Simulation summary

crystal	symmetry	functional	mixing enthalpy with respect to Fmm2 Ag<sub>2</sub>SnTiTe<sub>4</sub> and Fmm2 Au<sub>2</sub>SnTiTe<sub>4</sub> [meV/atom]
monoclinic Ti<sub>2</sub>Sn<sub>2</sub>AuAg<sub>3</sub>Te<sub>8</sub>	C2	DFT (r2SCAN)	0.609